[HSE06 hybrid DFT] Be2PCl (space group Pna21, no. 33): calculated smallest direct band-gap energy E_g,dir = 4.43 eV, crystal density = 1.87 g/cc, decomposition energy (negative if stable) = 140 meV atom⁻¹
[HSE06 hybrid DFT] CaRuO4 (space group Pbcn, no. 60): calculated smallest direct band-gap energy E_g,dir = 2.18 eV
[DFT (PBEsol)] LaFe2P2 (space group I4/mmm, no. 139): net magnetic moment μ = 0.00 μB per atom
[RPBE] Rh2ZnTe (space group Fm-3m), (110) surface: E_ads(H) from RPBE = -0.15 eV